DFT results

polar o-phase (Pca21) Hf₀.₅Zr₀.₅O₂ (011) film with 8 layers of metal ions and vacuum on both sides, polar axis c, Hf and Zr in alternate planes, at -3% biaxial strain, bare; r2SCAN+rVV10 (remark: this method missed its lab check; it may have no barrier to the lower form; only metastable); (d_7,8 − d_bulk)/d_bulk for cation planes numbered from the +P face: -13.2 %